{"compound": "Ga4N3As", "space_group": "Pm", "system": "Vac_Ga^{0} defect (site 7 of 8), 32-atom host supercell, chemical potentials taken from the elemental phases", "method": "r²SCAN", "ΔEf [eV]": 1.8}
{"compound": "AlCoTi", "space_group": "P-62m", "method": "PBEsol", "shear sound speed (polycrystalline) [km/s]": 3.398, "Debye temperature from elastic wave velocities [K]": 478.2}